Al1 Au3 In1(010) surface [P21/m], 4.3 Å slab by r2SCAN meta-GGA => specific surface energy 0.82 J/m²
TiCoAl2 [R-3m], (11-20) surface, 5.5 Å film by GGA-PBEsol => density of states within about 0.2 eV of the Fermi energy 1.117 states/eV per atom, degree of spin polarisation around E_F -27.02 %, largest local magnetic moment (spin contribution) 1.022 μB
Au1 Pd2 Zn1(110) surface [Fm-3m], 4.4 Å slab by HSE06 hybrid DFT (remark: doubtful: it includes the strain energy of another functional's geometry) => specific surface energy 1.13 J/m²
mercuric oxide [C2/c], neutral V_Hg, in the mercury-rich limit, using a cell of 36 atoms by HSE06+D3(BJ) (remark: doubtful: it includes the strain energy of another functional's geometry) => defect formation enthalpy ΔH_f 2.89 eV
trititanium aluminide [Pm-3n] by r2SCAN meta-GGA => density of states within about 0.4 eV of the Fermi energy 1.372 states/eV per atom
beta-PbO2 [P42/mnm], Re substituting for Pb, 1 in 8 by r2SCAN meta-GGA (remark: doubtful) => ΔE_sub -3.27 eV
La2 O2 Zn1 [I4/mmm] by SG4 => density of states within about 0.4 eV of the Fermi energy 0.570 states/eV per atom
LiMgLa2Au4Zn4 [C2/m] by GGA-PBEsol => polycrystalline longitudinal sound velocity 3.079 km/s, transverse acoustic velocity v_T in polycrystalline form 1.387 km/s, Debye temperature (elastic) 173.1 K
Ge1 Ni3 Ta2(10-10) surface [P63/mmc], 4.2 Å slab by GGA-PBEsol => specific surface energy 2.81 J/m²
Al5 Ga1 N6 [Amm2] by HSE06 hybrid DFT => theoretical widest gap in the density of states around E_F 4.206 eV, theoretical HOMO-LUMO gap 4.206 eV
Nb3Mo3CuAl [R3], Au substituting for Cu, 1 in 4 by PET-MAD-S 1.6 (machine-learned potential) => ΔE_sub -0.73 eV
Co1 Cu4, (0001) film, t_film ≈ 10 Å, surface ∥ parent {111}_cubic, outermost Cu → Ag by MS-B86bl => density of states within about 0.2 eV of the Fermi energy 0.395 states/eV per atom, degree of spin polarisation around E_F -27.88 %, largest local magnetic moment (spin contribution) 1.786 μB
GeSi2 [Pmna], neutral Ge interstitial, 24-atom cell by optB86b-vdW => theoretical HOMO-LUMO gap 0.000 eV
AgCu2SbSe4 [I-42m] by r2SCAN+rVV10 => density of states within about 0.4 eV of the Fermi energy 0.234 states/eV per atom
CoPt2Pd [P4/mmm], (110) surface, 7.6 Å film by r2SCAN meta-GGA => theoretical band-gap energy 0.00 eV
Cu1 K1 Te1(11-20) surface [P-6m2], 11.0 Å slab by DFT-LDA => IP 4.09 eV
potassium uranate [I4/mmm] by r2SCAN+D3(BJ)-ATM => theoretical E_g^dir 2.299 eV
Ba1 In1 Rh2(10-10) surface [P63/mmc], 4.0 Å slab by r2SCAN meta-GGA => electron work function 2.68 eV
PtCoAl3 [P21/m] by r2SCAN meta-GGA => volume per atom 14.7 A^3/atom
Co1 Se2 Ti3 Zr3 [P-62m] by BLYP => density of states within about 0.4 eV of the Fermi energy 0.871 states/eV per atom
Cu3SbSe4 [I-42m], Zr substituting for Sb, 1 in 4 by HSE06 hybrid DFT => density of states within about 0.4 eV of the Fermi energy 0.298 states/eV per atom
Cd1 Ge2 Na6 [C2/m], Sb_Cd, 1/4 substitution by DFT-LDA (remark: doubtful: it includes the strain energy of another functional's geometry) => ΔE_sub 0.23 eV
O7 Si2 Sr1 Ti1 [Cmcm], In_Ti, 1/4 substitution by DFT-LDA => net magnetic moment of the simulation cell (spin only) 1 μB, largest local magnetic moment (spin contribution) 0.913 μB
P1 S1 Zr1 [C2/m], neutral N_i, 30-atom supercell, elemental reference states by SOGGA (remark: doubtful: it includes the strain energy of another functional's geometry) => defect formation enthalpy ΔH_f 0.06 eV
YNb2B6, (10-10) film, about 14 Å thick ({11-20} on the underlying hexagonal axes), with Ta for the outermost Nb by TM => density of states within about 0.2 eV of the Fermi energy 0.221 states/eV per atom
Cu2GeTe3 [Cm] by r2SCAN meta-GGA => cell length a 7.316 angstrom, lattice parameter b 12.65 angstrom, c 4.295 angstrom, density 6.013 g cm⁻³, average distance from each atom to its closest neighbor 2.565 angstrom, Ge–neighbour distance averaged over the 4 closest atoms 2.664 angstrom [experimental value: Cu2GeTe3 (phase not stated): density 5.92 g/cm³]
Mo5 Ta2 Ti2 [Fmm2] by DFT-LDA => density of states within about 0.4 eV of the Fermi energy 0.961 states/eV per atom
NbNi2Sn [Fm-3m], (110) surface, 10.8 Å film by HSE12s => electron work function 4.66 eV
titanium trialuminide [I4/mmm], Zn_Ti (site 2 of 2), with 12.5% zinc by r2SCAN meta-GGA => density of states within about 0.4 eV of the Fermi energy 0.334 states/eV per atom
lanthanum fluorosulfide(11-20) surface [P-6m2], 4.1 Å slab by GGA-PBEsol => electron affinity (EA) 5.04 eV
Ca2 O4 Pt1(100) surface [Pbam], 14.3 Å slab by GGA-PBEsol => IP 4.16 eV
triiron aluminide [Fm-3m], Sc_Fe (next to 4 Al and 4 Fe), 1/24 substitution by GGA-PBEsol => ΔE_sub 0.80 eV